Calculated properties

A Cu substitutional in bcc Au (1 out of 32) was studied in PBE, where its density of electronic states g(E) within roughly 0.4 eV on either side of the Fermi level equals 0.240 states/eV per atom.
Within LDA, P at the Se position (site 2 of 3) in Ga4Se3S in P3m1 (1 out of 12) is found to have a calculated largest eigenvalue gap in the neighborhood of the Fermi level of 0.363 eV and a calculated highest occupied to lowest unoccupied eigenvalue gap of 0.000 eV.